DFT results

- MgGa [Cmcm], lead substituting for magnesium, 1 in 12: mBEEF mean density of states in a window of roughly ±0.4 eV centred on E_F 0.307 states/eV per atom
- Ti4NiAgAl6 [Imm2], neutral Al vacancy (site 2 of 6), 24-atom cell: r²SCAN (remark: doubtful) mean density of states in a window of roughly ±0.4 eV centred on E_F 0.596 states/eV per atom, net magnetic moment of the simulation cell (spin only) 4.513 Bohr magnetons
- modified-fluorite ruthenia, tungsten substituting for ruthenium, 1 in 8: AM05 mean density of states in a window of roughly ±0.4 eV centred on E_F 0.620 states/eV per atom
- WAlO4 [Cmmm], Sb substituting for W, 1 in 4: GGA-PBEsol (remark: doubtful: the average over energy may be far from the value at the Fermi level itself, and can even change the other way) mean density of states in a window of roughly ±0.4 eV centred on E_F 0.242 states/eV per atom
- RhNiAuIn [F-43m]: GGA-PBEsol mean density of states in a window of roughly ±0.4 eV centred on E_F 0.661 states/eV per atom
- VMo2O8 [P-3m1]: r2SCAN+rVV10 mean density of states in a window of roughly ±0.4 eV centred on E_F 0.207 states/eV per atom, spin polarization P close to the Fermi level 99.20 %, largest local spin magnetic moment μ_spin 0.906 Bohr magnetons
- AgNi5Se8 [I-4m2], neutral silver-on-nickel antisite (6-fold site), 28-atom cell: HISS mean density of states in a window of roughly ±0.4 eV centred on E_F 0.449 states/eV per atom
- Zn3In2Ge3N8 [Cmm2], neutral vacancy on the nitrogen sublattice (next to 3 Ge and 1 In), 32-atom cell: HSE mean density of states in a window of roughly ±0.4 eV centred on E_F 0.079 states/eV per atom
- D03 Fe3Ga, mercury substituting for gallium, 25% Hg: v2-sregTM (remark: doubtful: the average over energy may be far from the value at the Fermi level itself, and can even change the other way) mean density of states in a window of roughly ±0.4 eV centred on E_F 0.868 states/eV per atom, spin polarization P close to the Fermi level -42.43 %
- MgLa2Ni4Ge3 [P-4m2], neutral native germanium interstitial, 30-atom cell: r²SCAN (remark: doubtful: a label or description may not fit the structure that was computed) mean density of states in a window of roughly ±0.4 eV centred on E_F 0.593 states/eV per atom
- Ba2Pt6SnGe [C2/m], neutral hydrogen interstitial defect, 30-atom cell: AM05 mean density of states in a window of roughly ±0.4 eV centred on E_F 0.350 states/eV per atom
- YRu2GeC [Cmcm]: SOGGA mean density of states in a window of roughly ±0.4 eV centred on E_F 0.597 states/eV per atom
- Sc5Sb4Bi [Immm], tin substituting for antimony (site 2 of 2), 25% Sn: r²SCAN mean density of states in a window of roughly ±0.4 eV centred on E_F 0.296 states/eV per atom
- AuAg3 [I4/mmm], indium substituting for gold, 1 in 8: HSEsol mean density of states in a window of roughly ±0.4 eV centred on E_F 0.229 states/eV per atom
- Sr5Pd2In [Fmmm]: N12 mean density of states in a window of roughly ±0.4 eV centred on E_F 0.609 states/eV per atom
- La6CO5 [C2/m], neutral O interstitial, 36-atom cell: r²SCAN mean density of states in a window of roughly ±0.4 eV centred on E_F 0.321 states/eV per atom
- HfPtTe4 [P-3m1], neutral vacancy on the platinum sublattice, 24-atom cell: HSE mean density of states in a window of roughly ±0.4 eV centred on E_F 0.209 states/eV per atom
- RuNi [P3m1], Cu substituting for Ni (site 3 of 4), 25% Cu: r²SCAN mean density of states in a window of roughly ±0.4 eV centred on E_F 1.119 states/eV per atom
- RuCoNi [I4mm], zinc substituting for nickel, 1 in 9: HSE (remark: doubtful: the result may owe much to the strain of another method's geometry) mean density of states in a window of roughly ±0.4 eV centred on E_F 0.422 states/eV per atom, spin polarization P close to the Fermi level -4.75 %, net magnetic moment of the simulation cell (spin only) 36.89 Bohr magnetons, largest local spin magnetic moment μ_spin 2.107 Bohr magnetons
- Hf3Zn3N [Fd-3m]: SG4 mean density of states in a window of roughly ±0.4 eV centred on E_F 0.587 states/eV per atom
- ordered Zr0.5Ti0.5Fe [P4/mmm], niobium substituting for titanium, 1 in 8: LDA mean density of states in a window of roughly ±0.4 eV centred on E_F 0.784 states/eV per atom
- ordered Ca4As2.5P0.5 [I-4], neutral native arsenic interstitial, 28-atom cell: WC mean density of states in a window of roughly ±0.4 eV centred on E_F 0.273 states/eV per atom
- TiMoSiC3 [P3m1]: GGA-PBEsol mean density of states in a window of roughly ±0.4 eV centred on E_F 0.241 states/eV per atom
- CuSnSb [P3m1], neutral native tin interstitial, 27-atom cell: optB88-vdW mean density of states in a window of roughly ±0.4 eV centred on E_F 0.447 states/eV per atom